Simulation summary

With GFN1-xTB (tight binding), we obtain for Ge2Si5 [No. 8] a calculated smallest direct gap of 0.661 eV.
Calculations on PbSnF2Br2 [No. 99] (with the lattice vectors of PbSnF2Cl2) with r²SCAN yield an electron effective mass of 0.38 m_e.
With r²SCAN, we obtain for Ru5Ir [R32] (-1% uniaxial strain along [11-20]) a mean transverse strain of 0.253 %.
Calculations on Ti2MoFe [P2/m] (-2% uniaxial strain along [001]) with PBE yield a magnetic moment of 0.08 μB/atom.
Calculations on rock-salt aluminium nitride with PBE yield an energy relative to the wurtzite structure of 177.3 meV/atom.
With LDA, we obtain for ordered Ga0.125Al0.875P [No. 160] a hole mass (harmonic mean over directions) of 0.422 m_e.
With SevenNet-0 (machine-learned potential), we obtain for EuPbSeTe [No. 160] a volume of 32.9 Å³/atom.
With r²SCAN, we obtain for Ga3AlN3As [P3m1] a formation energy of -0.41 eV/atom.
Calculations on NiAuSn8 [No. 21] (uniaxial strain ∥ [001]: +4.5%, transverse dimensions constant) with PBE yield a calculated band gap of 0.00 eV.
With PBE+D3(BJ), we obtain for ordered GaTe0.5Se0.25S0.25 [No. 156] a bulk modulus of 30 GPa.
With LDA, we obtain for ordered Ba0.5Ca0.5HfO3 [No. 6] a density of 7.637 g/cm³, a mean distance to the nearest neighbour of 2.137 Å, a lattice constant a of 4.123 Å, a lattice constant b of 5.766 Å, a lattice constant c of 5.766 Å and a mean distance from the Hf site to its 6 nearest neighbours of 2.051 Å.
Calculations on a two-dimensional structure of MoReS4 with PBEsol (remark: doubtful: it includes the strain energy of another functional's geometry) yield a formation energy of -0.66 eV/atom.
Calculations on TiSiC2 [No. 186] with PBE yield a formation energy of -0.12 eV/atom.
Calculations on a two-dimensional structure of MoSTe with r²SCAN (remark: doubtful) yield an electron affinity of 3.44 eV.
Calculations on ordered Mg0.25Cd0.25Zn0.5O [No. 156] with revPBE+D3(BJ) (remark: doubtful: it includes the strain energy of another functional's geometry) yield a formation energy of -1.52 eV/atom.
Calculations on ordered In0.5Ga0.5P0.5As0.5 [No. 115] ((001) in-plane biaxial strain of +0.75%) with PET-MAD-S 1.6 (machine-learned potential) yield a volume of 24.4 Å³/atom.